Within HSE06 ΔSCF on r2SCAN+rVV10 geometries, a surface O atom (bonded to H and Zn, and to Zn of the adsorbate; 0.6 Å above the adsorbate-free surface's top heavy atom) beside the adsorbed product of the step O-H* + ZnEt2 → O-ZnEt* + C2H6 on ZnO(0001) (wurtzite, hydroxylated, 5.6 bridging OH/nm²) (adsorbate coverage of 0.92 per nm²) (remark: its lab check passed, but had no case like this; the slab has an unscreened polarization field; the slab's own field lowers the top's lines by roughly 0.2 eV against the substrate's; the product may have lower forms) is found to have an O 1s core ionization energy (relative to the vacuum level of the surface with no adsorbate, calibrated using one experimental peak) of 534.70 eV and a ΔE_B(O 1s) relative to the substrate line of 1.58 eV. a single W adatom on one layer of pseudomorphic Ta on W(110) was studied in transition-state theory on RPBE with r2SCAN+rVV10's prefactor (remark: not checked against measurements; the added element's arrangement is assumed), where its adatom hop rate per path along the easy diffusion direction at 25 °C equals 66 s⁻¹, its adatom hop rate per path along the easy diffusion direction at 100 °C equals 8200 s⁻¹, its adatom hop rate per path along the easy diffusion direction at 250 °C equals 2e+06 s⁻¹ and its adatom hop rate per path along the easy diffusion direction at 400 °C equals 4.3e+07 s⁻¹. the aqueous cleavage of the Si-H bond of SiH(SiH3)2-H (a cluster model of silicon) by OH⁻ with N(CH3)4⁺ (3 further explicit waters, etchant at 1 mol/L, its parts already together, associative path) was studied in r2SCAN-D4/SMD//B3LYP-D4 (remark: this method missed its lab check; in ωB97M-V/SMD it lies below a neighboring minimum, so is no barrier from that side), where its Gibbs free energy of TS3 (H transfer) relative to the separated reactants at 25 °C equals 41.3 kJ mol⁻¹. Within r2SCAN+rVV10, one Si atom on free-standing graphene with a divacancy (remark: r2SCAN+rVV10 missed the one such barrier measured; only between two bound sites, not for getting free) is found to have a barrier to pass through the sheet from its deepest site of 5.65 eV.